First-principles data

| formula | case | functional | remark | formation energy w.r.t. Ru(s) + CH4(g) + H2(g) [eV] |
|---|---|---|---|---|
| Ru(tmm) adsorbed on Ru(0001) | tmm: trimethylenemethane | RPBE//rev-vdW-DF2 | the same calculation in rev-vdW-DF2 missed its lab check | 5.45 |